Computed values

When the Cl dopant in an asymmetrical Σ9 [1-10] (111)/(-1-15) tilt grain boundary of FCC Cu (one solute per 1.00 nm² of boundary area) is calculated with r²SCAN (remark: this method missed its lab check), the segregation energy from a substitutional site in bulk Cu (negative if bound) (most stable site) is -0.75 eV.